Calculated properties

Calculations on Ga₂Zn₆Mg [Immm] with DFT (r2SCAN) yield an ε2^inter(0.5 eV) of 167, an ε2^inter(0.75 eV) of 122, an ε2^inter(1 eV) of 89, an ε2^inter(1.25 eV) of 67, an ε2^inter(1.5 eV) of 45 and an ε2^inter(2 eV) of 22.